transition-state theory on r²SCAN+rVV10 run on α-quartz SiO2(0001) with a surface F density of 9.7 nm⁻², etch step (*O)2SiF2 + CHF3(g) → (*O)SiF3 + *OCHF2 (CHF3 breaking the Si-O back bond), 1.44 nm² surface cell (remark: this method missed its lab check on barriers) finished: common logarithm of the rate in s⁻¹ per empty site for crossing the barrier from the gas at 1 Torr and 25 °C = -44.6, common logarithm of the rate in s⁻¹ per empty site for crossing the barrier from the gas at 1 Torr and 250 °C = -25.1, common logarithm of the rate in s⁻¹ per empty site for crossing the barrier from the gas at 1 Torr and 600 °C = -14.6, log₁₀[k(25 °C)/s⁻¹] for reaction from the adsorbed complex = -37.4, log₁₀[k(250 °C)/s⁻¹] for reaction from the adsorbed complex = -16.7
PBE0-D3(BJ)/SMD//B3LYP-D4 run on the aqueous cleavage of the Al-O bond of [AlF2(H2O)3-OH2]⁺ by water, 3 further explicit waters, in pure water, water exchange (remark: this method missed its lab check) finished: Gibbs free energy of association of the separated reactants into the reactant complex at 25 °C = -11.4 kJ/mol, free energy barrier to Al–O bond breaking measured from the isolated reactants at 25 °C = 18.9 kJ/mol, G(product complex) − G(separated reactants) at 25 °C = -11.5 kJ/mol
PBE0-D3(BJ)//ωB97X-D3(BJ) run on the gas-phase dissociative ionization e⁻ + GeCl3(NH2) → GeCl2(NH2)⁺ + Cl + 2 e⁻ (remark: not checked against measurements) finished: thermodynamic threshold (T = 0 K) = 11.51 eV
r²SCAN-D4//ωB97X-D3(BJ) run on the gas-phase dissociative ionization e⁻ + SF3Br → SF2Br⁺ + F + 2 e⁻ (remark: not checked against measurements) finished: thermodynamic threshold (T = 0 K) = 11.85 eV
r2SCAN meta-GGA run on amorphous InGaZnO4 generated with a cooling rate of 270 K/ps, O atom (bonded to 2 In, 1 Ga and 1 Zn; 2.55 Å from the defect) at an O vacancy (charge +2; the missing O was bonded to 1 In, 2 Ga and 1 Zn; nearest metals Ga at 2.1 Å, In at 2.2 Å, Ga at 2.3 Å, Zn at 2.4 Å and Ga at 3.6 Å) (remark: not checked against measurements; a learned potential made the glass; without the cell's charged background, about 0.2 eV higher per unit of positive charge; with the core hole its sign may differ) finished: initial-state ΔBE(O 1s) vs. the O mean in the defect-free film = 0.62 eV, initial-state ΔBE(O 1s) vs. the same atom without the defect = 0.59 eV
LAK on r²SCAN geometries run on crystalline InGaZnO4 (R3m) containing 7.7×10²⁰ cm⁻³ of substitutional Sb on 6.25% of the Ga positions, crystal with separate Ga and Zn layers, neutral dopants in a periodic supercell, undoped r2SCAN lattice parameters, without SOC (remark: not checked against measurements; one dopant per cell can't show mixed charge states) finished: number of delocalized host-band carriers per dopant atom = 0.00
transition-state theory on r²SCAN+rVV10 run on bare copper(111), reaction [C4H9S]* + Ru(dmbd)(CO)3 → [C4H9S]Ru(dmbd)(CO)2* + CO (Ru(dmbd)(CO)3 = tricarbonyl(2,3-dimethylbutadiene)ruthenium) at a full inhibitor layer of butanethiol (bound by BuSH → C4H9S* + ½ H2; 6.1 per nm²), less one molecule per cell,, in-plane cell area 1.48 nm², pressure of the gas 10 Pa (remark: not checked against measurements; a higher saddle may lie on the way; a spectator ligand has slipped on or left its metal; with estimated vibrations) finished: log10 of net reaction events per site per second at 150 °C, disregarding competing reactions = -35.1, log10 of net reaction events per site per second at 250 °C, disregarding competing reactions = -29.1, log10 of net reaction events per site per second at 350 °C, disregarding competing reactions = -24.9
r²SCAN+rVV10//rev-vdW-DF2 run on NH2 adsorbed on Si-terminated tetragonal WSi2(112), surface cell area 1.24 nm² (remark: not checked against measurements; the surface itself rearranges) finished: average formation energy per adsorbate with respect to NH3 and H2 gases, 13.7 adsorbates/nm² = -0.57 eV, average formation energy per adsorbate with respect to NH3 and H2 gases, 16.1 adsorbates/nm² = -0.32 eV